At the optB88-vdW level, Nb<sub>4</sub>Rh<sub>4</sub>SbAs<sub>3</sub> (space group No. 215) shows a volume of 18.6 Å³ per atom.

At the r2SCAN level, Cr<sub>3</sub>C (space group No. 71) shows a volume of 10.2 Å³ per atom.

According to PBEsol, TaPdCu<sub>4</sub> (space group No. 216) has a volume of 12.6 Å³ per atom.

At the LDA level, Sc<sub>2</sub>NbB<sub>6</sub> (space group No. 191) shows a volume of 9.2 Å³ per atom.

According to HSE06, Pt<sub>2</sub>AuZn<sub>3</sub> (space group No. 123) has a volume of 14.9 Å³ per atom.

At the PBEsol level, GaAl<sub>3</sub>N<sub>3</sub>Sb (space group No. 8) shows a volume of 15.7 Å³ per atom.

According to PBEsol, AuAgIn (space group No. 129) has a volume of 18.6 Å³ per atom.

At the HSE06+D3 level, C2INO (space group P-1) shows a volume of 23.0 Å³ per atom.